DFT results

An O atom (bonded to 1 In and 2 Ga; 2.26 Å from the defect) at an O vacancy (charge 0; the missing O was bonded to 1 In, 1 Ga and 2 Zn; nearest metals Ga at 1.5 Å, Zn at 1.8 Å, In at 2.3 Å, Zn at 2.6 Å and Ga at 3.4 Å) in amorphous InGaZnO₄ quenched at 270 K/ps was studied in DFT (r2SCAN) (remark: such values missed their lab check; a learned potential made the glass; the structure isn't a minimum in HSE06; includes a lasting rearrangement of the glass; the sign means little, as η is near 1), where its nuclear quadrupole coupling constant C_Q of ¹⁷O equals 5.31 MHz and its quadrupolar asymmetry parameter ηQ equals 0.90.